Computed values

According to PW91, KNaO [F-43m] has a calculated direct gap Eg,dir of 1.984 eV.
Measurements on GeO2 (rutile, P42/mnm) find a band gap of 4.68 eV. According to HSE06@PBE, germanium dioxide [C2221, no. 20] has a calculated direct gap Eg,dir of 5.142 eV.
According to DFT (PBE), C2HfSi [P63mc, no. 186] (+0.5% biaxial strain in the (0001) plane) has a calculated direct gap Eg,dir of 1.103 eV.
At the HSE06@PBE level, SrAl2ZrO6 [R32] (at 16 GPa) shows a calculated direct gap Eg,dir of 5.724 eV.
According to GW (G₀W₀@PBE), InN4Sc2Y [P4mm, no. 99] (at 2.5 GPa) has a calculated direct gap Eg,dir of 1.171 eV.
According to HSE06@PBE, Ga4S2SeTe [P3m1, no. 156] (-0.8% biaxial strain in the (0001) plane) has a calculated direct gap Eg,dir of 1.042 eV.
At the PBE+D3(BJ) level, Al4Se3S [P3m1] shows a calculated direct gap Eg,dir of 2.233 eV.
According to rev-vdW-DF2, ordered GeSe0.375Te0.625 [Cm, no. 8] (-1.5% biaxial strain in the (001) plane) has a calculated direct gap Eg,dir of 0.479 eV.